Within ωB97X-D3(BJ), gaseous P(SH) (name: (sulfanyl)phosphorus) (remark: a ground state's spin is unsure) is found to have a P-S distance of 2.068 Å.
The P-S pair (P on Cu's site and S on Cu's site) in Cu in Fm-3m (108-site supercell) was studied in r²SCAN (remark: the two sharing one site, which wasn't tried, may be lower), where its P-S distance (in the most stable configuration found) equals 3.14 Å.
Within ωB97X-D3(BJ), gaseous P(SH)2 (name: bis(sulfanyl)phosphorus) is found to have a P-S distance (center to ligand) of 2.091 Å and a S-P-S angle of 94 degrees.